{"compound": "reduced-density amorphous InGaZnO4 (ρ = 4.75 g cm⁻³)", "system": "O atom (bonded to 3 In; 3.84 Å from the defect) at interstitial H (charge +1; as a hydroxyl; nearest metals Ga at 2.6 Å, In at 2.8 Å, Ga at 2.9 Å, Zn at 3.0 Å and Zn at 3.4 Å)", "method": "DFT-r2SCAN", "remark": "not checked against measurements; a learned potential made the glass; without the cell's charged background, about 0.2 eV higher per unit of positive charge; with the core hole its sign may differ", "O 1s binding energy shift without final-state effects, relative to the O average in the defect-free film [eV]": -0.07, "ΔEB(O 1s, initial state) with respect to the same site in the defect-free cell [eV]": 0.24}